Calculations on CuInSSe (Cc) with PET-OMat-S (machine-learned potential) yield a compression modulus of 58 GPa.
With MACE-MPA-0 (machine-learned potential), we obtain for CoPtAl2 (P2_1) a compression modulus of 172 GPa.
Calculations on BiNbTe4 (Pmn2_1) with PET-OMAD-S (machine-learned potential) yield a compression modulus of 30 GPa.
With MEAM (force field), we obtain for CoCu (Pmmn) a compression modulus of 164 GPa.
With PET-MAD-S 1.6 (machine-learned potential), we obtain for In2PN (P-4m2) a compression modulus of 91 GPa.
With SevenNet-0 (machine-learned potential), we obtain for HfZr2N3 (P-3m1) a compression modulus of 268 GPa.
With PET-OMAD-S (machine-learned potential), we obtain for In5GaBAlP8 (Pm) a compression modulus of 73 GPa.
With PET-OMat-S (machine-learned potential), we obtain for Ag2NiSn (Pmn21) a compression modulus of 98 GPa.
Calculations on MgHg3S2O2 (P3m1) with MACE-MPA-0 (machine-learned potential) yield a compression modulus of 57 GPa.
Calculations on MgZnO2 (P4/mmm) with r2SCAN yield a compression modulus of 179 GPa.
With PBE, we obtain for Nb4CNS2 (P-3m1) a compression modulus of 192 GPa.
Calculations on Hf2CO (R-3m) with PBEsol yield a compression modulus of 225 GPa.
With MACE-MPA-0 (machine-learned potential), we obtain for HfZrAs2 (P-6m2) a compression modulus of 114 GPa.
Calculations on YTiO3 (R3c) with SevenNet-l3i5 (machine-learned potential) yield a compression modulus of 141 GPa. When YTiO3 (GdFeO3-type perovskite, Pnma) is measured, the bulk modulus is 163 GPa (isothermal, from high-pressure compression).
Calculations on Ti7C3N4 (R3m) with MACE-MPA-0 (machine-learned potential) yield a compression modulus of 274 GPa.
With GFN1-xTB (tight binding), we obtain for bulk Janus 3R-MoSeS (remark: doubtful: it relaxed to a cell whose proportions differ from the given one's by over 8%) a compression modulus of 50 GPa.